Formula & Symmetry & Theory & Remark & Effective mass of electrons [mₑ] \\
\hline
WMoS2Se2 & Pmc21 & LDA & - & 0.62 \\
Li4SrAs2 & R-3m & SCAN & - & 0.41 \\
CsCdBrCl$_{2}$ & P4/mmm, No. 123 & LDA & - & 0.19 \\
WSSe & P-6m2, No. 187 & r2SCAN+D3(BJ) & - & 0.42 \\
Bi$_{2}$S$_{2}$Se & R-3m, No. 166 & TASK & - & 0.26 \\
Hg2AlGa3Se4 & Cm & r2SCAN & doubtful & 0.19 \\
AlIn$_{2}$Se$_{3}$ & P1, No. 1 & rev-vdW-DF2 & - & 0.11 \\
MgBeGe$_{2}$P$_{3}$Sb & P1, No. 1 & PBEsol & doubtful & 0.22 \\